HSE06 run on aluminum nitride, complex of a Sc dopant on an Al site and a B dopant on an Al site (Sc_{Al}–B_{Al}), charge -1, spin 1/2, about C1 symmetry, nucleus: N with 4 Al at 1.89 to 1.94 Å and 1 Sc at 2.86 Å, 2.86 Å from the atom with the most spin finished: principal ¹⁴N hyperfine value (smallest in size) = 21.8 MHz, principal ¹⁴N hyperfine value (middle in size) = 21.8 MHz, principal ¹⁴N hyperfine value (largest in size) = 25.0 MHz, core-polarization part of the isotropic ¹⁴N hyperfine coupling = -0.51 MHz
HSE06 run on wurtzite GaN [P63mc], In on Ga's site next to a vacancy of N, charge 0, spin 1/2, about Cs symmetry, nucleus: N with 4 Ga at 1.94 to 1.95 Å, 5.05 Å from the atom with the most spin, mean of 2 alike finished: principal ¹⁴N hyperfine value (smallest in size) = 19.2 MHz, principal ¹⁴N hyperfine value (middle in size) = 19.3 MHz, principal ¹⁴N hyperfine value (largest in size) = 24.9 MHz, core-polarization part of the isotropic ¹⁴N hyperfine coupling = -1.52 MHz